DFT results

- 2H-CuAlO2 (space group P63/mmc), Pd substituting for Cu, 1 in 8: RS-DDH (remark: doubtful) calculated widest gap near the Fermi level 1.156 eV
- ordered NpAs0.75P0.25 (space group No. 229): PBEsol formation energy -0.40 eV per atom
- Mn2Fe4Co(11-20) slab (space group No. 160), film thickness 3.6 Å: PBEsol (remark: doubtful) density of states within about 0.2 eV of the Fermi level 1.139 states/eV per atom, spin polarisation near the Fermi level -22.04 %, largest spin moment on one atom 3.360 μB
- RbAgSiF6 (space group No. 149), neutral He interstitial, 27-atom simulation cell, with respect to the elemental phases: HSE06 (remark: doubtful: it includes the strain energy of another functional's geometry) formation energy 0.07 eV
- ZrFeNiPd3 (space group No. 160): EAM (force field) highest zone-centre vibration of the computed cell 358.8 cm⁻¹
- PtPd4Ni4(100) slab (space group No. 139), film thickness 8.0 Å: r2SCAN work function 4.46 eV
- Heusler NbCo2Al (space group No. 225), neutral Nb-on-Co antisite defect, supercell size: 32 atoms: HSE03 (remark: doubtful) spin polarisation near the Fermi level 26.45 %
- Au2Cu (space group I4/mmm), (001) surface, 22.9 Å film: HSE06 (remark: doubtful: the k-mesh, or the interpolation on it, may be too coarse) work function 4.90 eV
- Ti4Mo (space group I4/m), (100) surface, 10.7 Å film: HSEsol work function 3.80 eV
- CuGaAl(100) slab (space group No. 129), film thickness 4.1 Å: LDA work function 4.68 eV
- Hf4SiN2 (space group No. 63), neutral Hf interstitial, 42-atom simulation cell, with respect to the elemental phases: r2SCAN formation energy 7.80 eV
- Fe3Co2Pt(10-10) slab (space group No. 164), film thickness 10.5 Å: PBEsol work function 4.48 eV
- Sc3Ti5N8 (space group No. 166), O on the N site (next to 3 Sc and 3 Ti), dopant: O, 6.25%: r2SCAN lattice constant a 6.107 Å, lattice constant c 14.99 Å, mean distance from the doped site to its 6 nearest neighbours 2.204 Å, change in volume per atom 0.054 %
- PbCd2Hg2Se5 (space group P1), neutral Hg-on-Se antisite (next to 3 Cd and 1 Hg), 30-atom cell: EV93 calculated widest gap near the Fermi level 1.135 eV, calculated gap between filled and empty levels 1.135 eV
- Hf2TiN3 (space group No. 11), Zr on the Hf site (site 1 of 2), dopant: Zr, 12.5%: PBEsol density of states within about 0.4 eV of the Fermi level 0.357 states/eV per atom
- CuClI (space group No. 2): SevenNet-0 (machine-learned potential) (remark: without LO-TO splitting) highest zone-center phonon frequency 265 cm⁻¹
- V3Ru4Zn (space group No. 166): WC calculated band gap 0.00 eV
- Cu3AgHf2P4 (space group Cm): PET-OMat-S (machine-learned potential) volume 16.2 Å³ per atom
- ScZn3GaO6 (space group No. 160), neutral O vacancy (site 3 of 6), 33-atom simulation cell, with respect to the elemental phases: PBEsol formation energy 4.23 eV
- PbSn2S2Se (space group No. 4), neutral Sn vacancy, 24-atom simulation cell, with respect to the elemental phases: PBEsol (remark: doubtful: the cell, or its vacuum, may be too small for this result) formation energy 1.06 eV
- MgCN2 (space group Pnma), (010) surface, 6.5 Å film: HISS ionization potential 7.02 eV
- ordered Mg0.2Cd0.8Se(100) slab (space group No. 82), film thickness 9.6 Å: BEEF-vdW electron affinity 4.90 eV
- RbScCr2O8 (space group C2/m), neutral Sc-on-Cr antisite, 36-atom cell, from the pure elements: r2SCAN+rVV10 (remark: doubtful: it includes the strain energy of another functional's geometry) formation energy 1.05 eV
- WReO6 (space group Amm2): r2SCAN+rVV10 (remark: doubtful: it includes the strain energy of another functional's geometry) formation energy -1.88 eV per atom
- La3HfSb5 (space group P63/mcm), Y substituting for La, 1 in 12: r2SCAN density of states within about 0.4 eV of the Fermi level 0.284 states/eV per atom
- ScHf3Ir12 (space group No. 123), neutral Ir vacancy (site 4 of 5), 32-atom simulation cell, with respect to the elemental phases: HSE06 (remark: doubtful: it includes the strain energy of another functional's geometry) formation energy 2.86 eV
- IrSnS4 (space group No. 12), 2D sheet, number of layers: 1: rVV10 calculated band gap 0.00 eV
- Cu2Al3 (space group P-3m1), Fe substituting for Cu, 1 in 12: PBEsol (remark: doubtful) substitution energy -1.37 eV
- Mg6ZnGa (space group No. 69), In on the Mg site (next to 2 Ga, 8 Mg and 2 Zn), site fraction 1/24: SG4 (remark: doubtful: it includes the strain energy of another functional's geometry) substitution energy -0.13 eV
- LaRuPd2Al4 (space group No. 166), neutral La vacancy, 32-atom simulation cell, with respect to the elemental phases: r2SCAN formation energy 3.60 eV
- ordered MgPb2S1.5Se1.5 (space group No. 1), Sb on the S site (site 2 of 3), site fraction 1/6: AM05 (remark: doubtful: it includes the strain energy of another functional's geometry) substitution energy 2.00 eV
- BaRh2In5(010) slab (space group No. 71), film thickness 7.8 Å: r2SCAN mean distance to the nearest neighbour 2.734 Å, distance between the film's outermost nuclei 6.753 Å, shortest distance between two atoms 2.562 Å